Calculated properties

[ωB97M-V//r2SCAN+rVV10 with a CCSD(T) cluster correction] Si(001)-(2×1)-H surface with the in-plane lattice strained −3.0% from its unstrained value, reaction H* + H* → H2(g) (recombinative desorption; both atoms leave one Si atom) with both atoms from the first of two neighbouring top atoms that aren't dimerised (SiH-H and SiH-H), slab model with a 2.22 nm² lateral cell (remark: r2SCAN+rVV10 missed its lab check on barriers): activation energy = 2.17 eV, ΔE‡_rev (adsorbed products) = 0.42 eV, max(Ej − Ei) over all states i and later states j of the reaction path, including the desorbed state = 2.17 eV
[ωB97M-V//r2SCAN+rVV10] methylated a-SiO2 representing SiOCH, with surface densities of 2.8 nm⁻² for Si-CH3 and 1.4 nm⁻² for OH, reaction O-H* + GeCl4 → O-GeCl3* + HCl, 1.45 nm² of surface per supercell (remark: r2SCAN+rVV10 missed its lab check on barriers; one patch of a glass that a learned potential made; the slab may have a lower form): Ea from the adsorbed state = 1.21 eV, ETS relative to the separated reactants = 0.69 eV
[rev-vdW-DF2//r2SCAN+rVV10] β-Si3N4(0001) with mixed NH2 (6.0 per nm²) and NH (6.0 per nm²) termination, reaction Hf-N-H* + SiH2Cl2 → Hf-N-SiH2Cl* + HCl (next cycle's ligand exchange; following N-H* + HfCl4 → N-HfCl3* + HCl and then N-HfCl3* + NH3 → N-HfCl2(NH2)* + HCl and then N-HfCl2(NH2)* + NH3 → N-HfCl(NH2)2* + HCl and then N-HfCl(NH2)2* + NH3 → N-Hf(NH2)3* + HCl; the grafted Hf is bonded to one N and two NH2 of the surface), slab model with a 1.50 nm² lateral cell (remark: r2SCAN+rVV10 missed its lab check on barriers; a barrierless path may exist; other bonds change too; the saddle covers only part of the step): activation barrier from the adsorbed state = 0.77 eV, ETS relative to separated reactants = -0.88 eV, ΔE‡_rev (adsorbed products) = 0.17 eV, max(Ej − Ei) over all states i and later states j of the reaction path, including the desorbed state = 1.54 eV